compound	space group	theory	elastic Debye temperature [K]
Ga3AsS2	Immm	HSE	340.3